Calculated properties

Compound & Method & Remark & Shortest bond from adsorbate I to surface Mo [Å] & Shortest bond from adsorbate Si to surface Mo [Å] & Shortest bond from adsorbate H to surface Mo [Å] & I-Si bond length within the adsorbate [Å] & Si-H bond length within the adsorbate [Å] \\
\hline
SiHI$_2$/Mo(111) & rev-vdW-DF2 & some starts fell apart, so it may be short-lived & 2.91 & 2.35 & 2.04 & 2.65 & 1.60 \\